First-principles data

* Ag2CoCl4 in I-42m: r2SCAN+U+rVV10 300 K effective density of valence-band states N<sub>V</sub> 1.5e+20 per cm³, VB1–VB2 splitting in the spin channel of the VBM 0.04 eV, absolute energy difference between the majority- and minority-spin VBMs 0.04 eV
* RbBiMnCl<sub>6</sub> in No. 163: r2SCAN+U+rVV10 300 K effective density of valence-band states N<sub>V</sub> 9.3e+20 per cm³, VB1–VB2 splitting in the spin channel of the VBM 0.00 eV, absolute energy difference between the majority- and minority-spin VBMs 0.37 eV
* BaGdZn<sub>3</sub>GaO<sub>7</sub> in No. 186: DFT-r2SCAN 300 K effective density of valence-band states N<sub>V</sub> 1.4e+20 per cm³, VB1–VB2 splitting in the spin channel of the VBM 0.00 eV, absolute energy difference between the majority- and minority-spin VBMs 0.15 eV
* Ra<sub>2</sub>NiPuO<sub>6</sub> in No. 225: r2SCAN+U 300 K effective density of valence-band states N<sub>V</sub> 7.1e+19 per cm³, VB1–VB2 splitting in the spin channel of the VBM 0.93 eV, absolute energy difference between the majority- and minority-spin VBMs 1.25 eV
* CsW<sub>3</sub>Cl<sub>9</sub> in No. 147: r2SCAN+U+rVV10 300 K effective density of valence-band states N<sub>V</sub> 1.2e+20 per cm³, VB1–VB2 splitting in the spin channel of the VBM 0.04 eV, absolute energy difference between the majority- and minority-spin VBMs 0.01 eV
* C<sub>4</sub>H<sub>10</sub>Cl<sub>2</sub>N<sub>2</sub>NiO<sub>2</sub> in No. 14: r2SCAN+rVV10 300 K effective density of valence-band states N<sub>V</sub> 2.9e+20 per cm³, VB1–VB2 splitting in the spin channel of the VBM 0.00 eV, absolute energy difference between the majority- and minority-spin VBMs 0.05 eV
* Cs<sub>3</sub>RbTc<sub>2</sub>O<sub>8</sub> in No. 12: DFT-r2SCAN 300 K effective density of valence-band states N<sub>V</sub> 3.5e+20 per cm³, VB1–VB2 splitting in the spin channel of the VBM 0.02 eV
* Na<sub>3</sub>Ba<sub>2</sub>EuBiSb<sub>2</sub> in No. 38: r2SCAN+rVV10 300 K effective density of valence-band states N<sub>V</sub> 3.3e+20 per cm³, VB1–VB2 splitting in the spin channel of the VBM 0.00 eV, absolute energy difference between the majority- and minority-spin VBMs 0.84 eV
* K2MnCl2F4 in I4/mmm: r2SCAN+U 300 K effective density of valence-band states N<sub>V</sub> 5e+20 per cm³, VB1–VB2 splitting in the spin channel of the VBM 0.00 eV, absolute energy difference between the majority- and minority-spin VBMs 0.07 eV
* CsNa<sub>2</sub>TiCl<sub>6</sub> in No. 1: r2SCAN+U+rVV10 300 K effective density of valence-band states N<sub>V</sub> 5.9e+20 per cm³, VB1–VB2 splitting in the spin channel of the VBM 1.54 eV, absolute energy difference between the majority- and minority-spin VBMs 1.61 eV
* NaPdAlF<sub>6</sub> in No. 163: DFT-r2SCAN 300 K effective density of valence-band states N<sub>V</sub> 1.8e+21 per cm³, VB1–VB2 splitting in the spin channel of the VBM 0.00 eV, absolute energy difference between the majority- and minority-spin VBMs 0.35 eV
* Ra<sub>2</sub>CrF<sub>6</sub> in No. 64: r2SCAN+U 300 K effective density of valence-band states N<sub>V</sub> 5.9e+20 per cm³, VB1–VB2 splitting in the spin channel of the VBM 0.13 eV
* Gd<sub>3</sub>Lu<sub>13</sub>O<sub>24</sub> in No. 5: DFT-r2SCAN 300 K effective density of valence-band states N<sub>V</sub> 1.8e+20 per cm³, VB1–VB2 splitting in the spin channel of the VBM 0.00 eV, absolute energy difference between the majority- and minority-spin VBMs 0.04 eV
* Dy<sub>2</sub>Mo<sub>2</sub>O<sub>7</sub> in No. 88: r2SCAN+U 300 K effective density of valence-band states N<sub>V</sub> 1.7e+20 per cm³, VB1–VB2 splitting in the spin channel of the VBM 0.05 eV, absolute energy difference between the majority- and minority-spin VBMs 1.97 eV
* RbCeS<sub>2</sub> in No. 166: r2SCAN+rVV10 300 K effective density of valence-band states N<sub>V</sub> 2.4e+21 per cm³, VB1–VB2 splitting in the spin channel of the VBM 2.10 eV, absolute energy difference between the majority- and minority-spin VBMs 2.07 eV
* K<sub>2</sub>PuO<sub>3</sub> in No. 12: DFT-r2SCAN 300 K effective density of valence-band states N<sub>V</sub> 2.1e+20 per cm³, VB1–VB2 splitting in the spin channel of the VBM 0.15 eV, absolute energy difference between the majority- and minority-spin VBMs 2.06 eV